Simulation summary

| crystal | symmetry | case | functional | result |
|---|---|---|---|---|
| Ni3 Rh1 Y2 | R-3m | - | r2SCAN | K<sub>0</sub> 138 GPa |
| (0001)-oriented Hf1 Mo1 Ni6 surface | P-6m2 | - | r2SCAN | H<sub>2</sub> adsorption energy ΔE<sub>ads</sub> in the molecular state from r2SCAN -0.42 eV |
| Sc6In2O | Fm-3m | - | r2SCAN | density 4.73 g cm⁻³; energy relative to competing phases 24 meV atom⁻¹; cohesion energy 4.58 eV/atom; DOS at the Fermi level 0.72 per eV per atom |
| (10-11)-oriented hexagonal perovskite barium nickelate surface | - | slab: large | r2SCAN | energy of hydrogen adsorption with the regularized-restored SCAN (r²SCAN) functional -2.99 eV |